First-principles data

When a neutral vacant platinum site (VPt) in CaPtGa (P-6m2) (36-site supercell) is calculated with DFT-PBEsol, the D(E) averaged from about 0.4 eV below to about 0.4 eV above EF is 0.561 states/eV per atom.